Formula; System; Functional; Remark; Result
reaction CO2* → CO* + O* on Ru/Si-terminated CsCl-type RuSi(110) precovered with 6.2 CO per nm²; in-plane cell area 0.97 nm²; r²SCAN+rVV10//rev-vdW-DF2; "the same calculation in rev-vdW-DF2 missed its lab check on clean surfaces' barriers; any barrier to entering the layer is left out"; transition-state energy relative to the gas-phase reactant -0.18 eV
reaction Ir(EtCp)(cod)* → Ir(cod)* + (EtCp)* on Ir(211) precovered with 7.7 NH per nm²; 1.82 nm² cell, cod: 1,5-cyclooctadiene; rev-vdW-DF2; "this method missed its lab check on clean surfaces' barriers; the saddle has no imaginary mode on a rigid slab; any barrier to entering the layer is left out; DFT didn't follow the whole path"; transition-state energy relative to the gas-phase reactant 0.11 eV
H₂* → 2 H* on silicon-terminated tetragonal WSi₂(112) precovered with 12.1 oxygen atoms per square nanometre; in-plane cell area 1.24 nm²; r²SCAN+rVV10//rev-vdW-DF2; "the same calculation in rev-vdW-DF2 missed its lab check on clean surfaces' barriers; the barrier may be too high, as the path starts above the reactants' lowest state; the surface itself rearranges; the layer rearranges into a higher form than its reference, and a lower one may exist; may include a further rebuilding of the surface"; "transition-state energy relative to the gas-phase reactant 0.62 eV; transition-state energy relative to that on the clean surface, both referenced to the gas phase 0.07 eV"
reaction Mo(PhEt)2* → Mo(PhEt)* + PhEt* on Mo(111); PhEt: ethylbenzene; RPBE//rev-vdW-DF2; -; transition-state energy relative to the gas-phase reactant 0.36 eV
dissociation of adsorbed Si₃H₈ into adsorbed SiH₃SiH₂ and SiH₃ on the Co/Si-terminated CoSi(100) surface bearing 3.4 CH₂CHCH₂ per nm²; in-plane cell area 1.17 nm²; rev-vdW-DF2; "this method missed its lab check on clean surfaces' barriers; the barrier may be far too high, as the path may not begin at the reactant's lowest pose; the layer rearranges into a higher form than its reference, and a lower one may exist; a lower path, on which other bonds change too, may exist"; "transition-state energy relative to the gas-phase reactant 0.67 eV; transition-state energy relative to that on the clean surface, both referenced to the gas phase 3.74 eV"
the reaction AlH3(N(CH3)3)* → AlH2(N(CH3)3)* + H* on Al/Ir-terminated IrAl(110) precovered with 15.6 Ir per nm²; 1.02 nm² cell; optB88-vdW//rev-vdW-DF2; the same calculation in rev-vdW-DF2 missed its lab check on clean surfaces' barriers; transition-state energy relative to the gas-phase reactant -3.78 eV
the reaction Ru(tmm)(CO)3* → Ru(tmm)(CO)2* + CO* on Ru(10-15) precovered with 2.4 tmm per nm²; 1.69 nm² cell, tmm: trimethylenemethane; RPBE//rev-vdW-DF2; -; transition-state energy relative to the gas-phase reactant 0.98 eV
reaction Co(iPr-amd)2* → Co(CH3CH(CH3)NC(CH2)NCH(CH3)CH3)(iPr-amd)* + H* on Si-terminated CoSi2(111) precovered with 4.0 CH3 per nm²; 1.49 nm² cell, iPr-amd: N,N'-diisopropylacetamidinate; RPBE//rev-vdW-DF2; may be bound too weakly, as this method favours another spin; transition-state energy relative to the gas-phase reactant 2.87 eV
CH₃CH₂I* → C₂H₅* + I* on EtCp-precovered Rh(111) (1.9 EtCp/nm²); in-plane cell area 1.57 nm²; rev-vdW-DF2; "this method missed its lab check on clean surfaces' barriers; any barrier to entering the layer is left out"; transition-state energy relative to the gas-phase reactant -0.76 eV
decomposition of Al(CH₃)₂Cl* to Al(CH₃)₂* + Cl* over aluminum-terminated Al₃Ta(110) with preadsorbed bromine (7.2 atoms/nm²); in-plane cell area 1.4 nm²; RPBE//rev-vdW-DF2; "the layer has a lower arrangement that the search missed; the surface itself rearranges; counts from the reactant's rearranged layer; may include a further rebuilding of the surface; any barrier to entering the layer is left out"; transition-state energy relative to the gas-phase reactant 0.90 eV
the reaction SiH3N(CH3)2* → SiH2N(CH3)2* + H* on Si-terminated NbSi2(10-12) precovered with 16.3 F per nm²; 1.53 nm² cell; r²SCAN+rVV10//rev-vdW-DF2; "the same calculation in rev-vdW-DF2 missed its lab check on clean surfaces' barriers; the layer has a lower arrangement that the search missed; the surface itself rearranges; the layer rearranges into a higher form than its reference, and a lower one may exist; may include a further rebuilding of the surface"; transition-state energy relative to the gas-phase reactant 0.25 eV
bond scission step AlH(CH₃)₂* → Al(CH₃)₂* + H* on the Al/Sc-terminated (111) facet of Al₃Sc at an initial coverage of 8.6 Cl* per nm²; in-plane cell area 1.16 nm²; r²SCAN+rVV10//rev-vdW-DF2; "the same calculation in rev-vdW-DF2 missed its lab check on clean surfaces' barriers; the saddle has no imaginary mode on a rigid slab; the layer rearranges into a higher form than its reference, and a lower one may exist; any barrier to entering the layer is left out"; transition-state energy relative to the gas-phase reactant -1.37 eV